Simulation summary

| crystal | symmetry | case | functional | remark | result |
|---|---|---|---|---|---|
| an extra S atom in amorphous Ta4N5 | - | in one cell, at the most stable site, with nearby atoms Ta 2.38, Ta 2.46, Ta 2.53, Ta 2.90 Å away | r²SCAN | a most stable site has a host atom moved to another place, and a lower one may have been missed; a learned potential made the glass | Bader atomic charge q(S) -1.03 e; approximate partial atomic volume of sulfur 14.6 Å3; maximum atomic displacement in the host (occurring for N) 2.10 Å |
| TS geometry for migration of atomic sulfur into the NiSi(010) surface terminated by both Ni and Si | - | b < a < c convention, S at 1.7 atoms/nm², between its ground-state site within 2.15 Å and that between 2.15 and 4.3 Å deep | rev-vdW-DF2 | the saddle leads to a state with a displaced host atom | Bader net atomic charge Q(S) -0.90 e |
| bare monoclinic-phase ZrO2 (-111) substrate | - | S atom (in ClOS; bonded to O and Cl, and to O of the surface) of reacted SOCl2 (split into ClOS (on O and Zr) and Cl (on Zr)), adsorbate coverage of 0.75 per nm² | r2SCAN on r2SCAN+rVV10 geometries | other products may be lower | net Bader charge of the sulfur atom in the ground state 2.24 e |
| bare (0001)-oriented slab of hexagonal La2O3 | - | S atom (in C2H5S; bonded to C, and to 3 La of the surface) of reacted EtSH (split into C2H5S (on La) and H (on O)), adsorbate coverage of 0.83 per nm² | r2SCAN on r2SCAN+rVV10 geometries | other products may be lower | net Bader charge of the sulfur atom in the ground state -0.72 e |
| zinc-blende InP | F-43m | P on In's site next to S on P's site, charge +1, atom: S with 3 In at 2.52 Å and 1 P at 3.16 Å, part of the defect | r²SCAN | - | net Bader charge on S in the ground state -0.86 e |
| VSi2 | P6222, #180 | S_i diffusion, on the way S takes a site of Si and pushes that atom out, at the highest saddle for diffusion within the (001) plane, S next to 2 V and 6 Si | r²SCAN | - | q_Bader(S) -1.71 e; V_Bader(S) 15.3 Å3 |
| Ta2N | P-31m, #162 | sulfur trapped by the nitrogen vacancy, most stable of the nonequivalent N vacancy sites, S neighboring 6 Ta | r²SCAN | - | q_Bader(S) -1.64 e; V_Bader(S) 15.2 Å3 |
| Rh | Fm-3m, #225 | brittle cleavage along a (111) sheet of S solutes occupying Rh lattice sites, Γ_S = 4.0 nm⁻² (1 per 4 primitive 2D cells), cell charge q = 0, cleavage between atomic planes spaced by 2.19 Å, pre-cleavage state with S in the host | r²SCAN | r2SCAN probably overstates the clean faces' magnetism | q_Bader(S) -0.26 e; shortest S-Rh interatomic distance 2.245 Å; elongation along the sheet normal 0.07 Å |
| TaN | P-6m2, #187 | sulfur trapped by the tantalum vacancy, S coordinated by 2 N | r²SCAN | - | q_Bader(S) -0.16 e; V_Bader(S) 14.1 Å3 |